DFT (PBEsol) predicts that Pd2Ni2SiGe3 (Pm) (+3% biaxial strain in the (001) plane) has a largest Pd–ligand distance in the first coordination shell of 3.054 Å and a perpendicular strain ε⊥ along the (001) normal of -3.612 %. DFT (r2SCAN) gives HfTaPd₂Si₄ (Pm) ((100) in-plane biaxial strain of +2%) a largest Pd–ligand distance in the first coordination shell of 2.946 Å and a perpendicular strain ε⊥ along the (100) normal of -1.603 %. DFT (PBEsol) gives PtPdSi₂ (Pmn2₁) (uniaxial strain ε = +1.2% along [100]) a largest Pd–ligand distance in the first coordination shell of 2.895 Å and an average strain perpendicular to the loading direction of -0.466 %. DFT (r2SCAN) gives Pt₃PdGe₄ (Pm) (uniaxial strain ε = -1% along [010]) a largest Pd–ligand distance in the first coordination shell of 2.996 Å and an average strain perpendicular to the loading direction of 0.342 %. DFT (PBE) predicts that CoPtPdZn (Pmm2) has a largest Pd–ligand distance in the first coordination shell of 2.845 Å. DFT (PBE) gives ordered PdGe₀.₅Si₀.₅ (P2₁/m) (uniaxial strain ε = +1.5% along [010]) a largest Pd–ligand distance in the first coordination shell of 3.116 Å. DFT (PBEsol) predicts that PdNi₂ (Immm) ((010) in-plane biaxial strain of -1%) has a largest Pd–ligand distance in the first coordination shell of 2.579 Å and a perpendicular strain ε⊥ along the (010) normal of 1.395 %. DFT (PBEsol) gives Pt₃Pd (Cmmm) a largest Pd–ligand distance in the first coordination shell of 2.769 Å. DFT (PBEsol) gives ZrTi₂PdSi₄ (Pm) ((010) in-plane biaxial strain of +1.5%) a largest Pd–ligand distance in the first coordination shell of 2.841 Å and a perpendicular strain ε⊥ along the (010) normal of -1.392 %. DFT (r2SCAN) predicts that PdPtSn₈ (C222) (uniaxial strain ε = +1.5% along [100]) has a largest Pd–ligand distance in the first coordination shell of 2.822 Å and an average strain perpendicular to the loading direction of -0.488 %. DFT (PBE) gives PdNiSi₂ (P2₁) ((010) in-plane biaxial strain of +0.5%) a largest Pd–ligand distance in the first coordination shell of 3.054 Å and a perpendicular strain ε⊥ along the (010) normal of -0.853 %. DFT (r2SCAN) gives IrPt₂PdSi₄ (Pm) ((001) in-plane biaxial strain of +1%) a largest Pd–ligand distance in the first coordination shell of 2.935 Å and a perpendicular strain ε⊥ along the (001) normal of -0.863 %. DFT (PBEsol) gives Co₃Pd (Imm2) a largest Pd–ligand distance in the first coordination shell of 2.569 Å. DFT (PBEsol) predicts that Pd₃Nb₂Se₈ (Pbam) has a largest Pd–ligand distance in the first coordination shell of 2.555 Å. DFT (r2SCAN) predicts that Ti2V2Si3Pd (Pm) (+2% uniaxial strain along [001]) has a largest Pd–ligand distance in the first coordination shell of 3.080 Å and an average strain perpendicular to the loading direction of -0.649 %. DFT (PBEsol) predicts that Pt3PdSi4 (Pm) (+2% biaxial strain in the (010) plane) has a largest Pd–ligand distance in the first coordination shell of 2.924 Å and a perpendicular strain ε⊥ along the (010) normal of -2.367 %. DFT (PBEsol) gives palladium diantimonide (C2/c) ((001) in-plane biaxial strain of -2.4%) a largest Pd–ligand distance in the first coordination shell of 2.582 Å and a perpendicular strain ε⊥ along the (001) normal of 2.761 %. DFT (PBE) predicts that PdCrO2 (C2/m) (-0.75% biaxial strain in the (010) plane) has a largest Pd–ligand distance in the first coordination shell of 2.013 Å and a perpendicular strain ε⊥ along the (010) normal of 0.640 %. DFT (PBE) gives PdPt₂Ni (Pmmm) a largest Pd–ligand distance in the first coordination shell of 2.767 Å. DFT (PBEsol) gives PtPdTe₂Se₂ (Pm) (uniaxial strain ε = +2.4% along [010]) a largest Pd–ligand distance in the first coordination shell of 2.669 Å and an average strain perpendicular to the loading direction of -0.857 %. DFT (PBE) predicts that Pd₅In₃ (Pbam) ((010) in-plane biaxial strain of +0.5%) has a largest Pd–ligand distance in the first coordination shell of 3.399 Å and a perpendicular strain ε⊥ along the (010) normal of -0.485 %. DFT (PBEsol) gives Cu₄PdNiSn₂ (Pmm2) ((001) in-plane biaxial strain of -2%) a largest Pd–ligand distance in the first coordination shell of 2.926 Å and a perpendicular strain ε⊥ along the (001) normal of 2.542 %. DFT (PBEsol) gives Pt₃Pd₃GeSi₂ (Amm2) ((001) in-plane biaxial strain of +1.2%) a largest Pd–ligand distance in the first coordination shell of 2.842 Å and a perpendicular strain ε⊥ along the (001) normal of -1.853 %. DFT (PBE) predicts that Co3PdTe4 (P2/m) (-1.2% biaxial strain in the (100) plane) (remark: doubtful) has a largest Pd–ligand distance in the first coordination shell of 2.783 Å and a perpendicular strain ε⊥ along the (100) normal of 1.152 %.